First-principles data

Task: estimate the r2SCAN+rVV10 result for the etch step (*O)3Si(OH) + HF(g) + H2O(g) → (*O)2SiF(OH) + *OH + H2O(g) (HF breaking the Si-O back bond, with H2O as the proton's relay) on a-SiO2 (1.4 free OH nm⁻²) (at the Si that starts bonded to O at 1.62, O at 1.63, O at 1.65 and O at 1.66 Å, whose 1.66 Å bond breaks, 1.45 nm² cell) (remark: not checked against measurements; a lower adsorbed state, with the proton already passed, may exist; one patch of a glass that a learned potential made; one site of one small amorphous model; the surface is metastable, as it has a lower form).
Answer: co-adsorption energy of the two reactant molecules (negative if bound) -1.23 eV